First-principles data

According to r2SCAN+U+rVV10, VMn₂Br₆ (space group No. 58) has a density of 4.56 g/cm³ and an energy above competing phases of 50 meV/atom.